Computed values

According to vdW-DF2, a neutral zirconium-site vacancy (site 3 of 4) in HfZr5N3 in Cmmm, orthorhombic (36-atom cell) has a density of states N(E) averaged over approximately EF ± 0.4 eV of 0.591 states/eV per atom.
At the r2SCAN level, a magnesium dopant on a silver site in IrAgCu6 in P4/mmm, tetragonal (1 in 4) shows a density of states N(E) averaged over approximately EF ± 0.4 eV of 0.520 states/eV per atom.
According to HSE12s, a nickel dopant on an iridium site in IrIn6 in P4/mmm, tetragonal (1 in 4) has a density of states N(E) averaged over approximately EF ± 0.4 eV of 0.414 states/eV per atom.
At the rVV10 level, a tellurium dopant on a sulfur site (site 4 of 4) in TaPt3S4Se4 in P3m1, trigonal (1 in 12) shows a density of states N(E) averaged over approximately EF ± 0.4 eV of 0.275 states/eV per atom.
According to r2SCAN, a manganese dopant on an indium site (site 2 of 2) in indium monoantimonide-IV in Cmcm, orthorhombic (1 in 12) (remark: doubtful: the cells may differ in a second way, such as a distortion that only some of them made, so their differences needn't come from the stated change) has a density of states N(E) averaged over approximately EF ± 0.4 eV of 0.351 states/eV per atom.
According to r2SCAN, a neutral iron-site vacancy (site 2 of 3) in Fe3PdNi4 in Pmma, orthorhombic (32-atom cell) has a density of states N(E) averaged over approximately EF ± 0.4 eV of 0.647 states/eV per atom, a spin polarisation near the Fermi level of -57.48 %, a net magnetic moment of the simulation cell (spin only) of 45.66 μB and a maximum spin magnetic moment on a single atom of 3.262 μB.
According to BEEF-vdW, a zinc dopant on an indium site in AgInSe2 (AISe) in R-3m, rhombohedral (14.3% Zn) has a density of states N(E) averaged over approximately EF ± 0.4 eV of 0.393 states/eV per atom.
According to HSE06, a silver dopant on an iridium site in La2Ir2Ni in C2/m, monoclinic (1 in 12) has a density of states N(E) averaged over approximately EF ± 0.4 eV of 0.459 states/eV per atom.
According to optB88-vdW, a silicon dopant on a phosphorus site (next to 5 Nb and 1 Ta) in Ta2Nb4As3P3 in Cm, monoclinic (1 in 9) has a density of states N(E) averaged over approximately EF ± 0.4 eV of 0.343 states/eV per atom.
At the r2SCAN level, an indium dopant on a hafnium site in Co2HfSi2 in I4/mmm, tetragonal (11.1% In) shows a density of states N(E) averaged over approximately EF ± 0.4 eV of 0.495 states/eV per atom.
According to PBEsol, a neutral scandium-site vacancy (next to 3 Ga, 3 Sb and 8 Sc) in Sc10Ga3Sb3 in P-62m, hexagonal (32-atom cell) has a density of states N(E) averaged over approximately EF ± 0.4 eV of 0.827 states/eV per atom.
At the HSE06 level, a boron dopant on a carbon site in Si4CGe3 in P3m1, trigonal (1 in 4) shows a density of states N(E) averaged over approximately EF ± 0.4 eV of 0.079 states/eV per atom.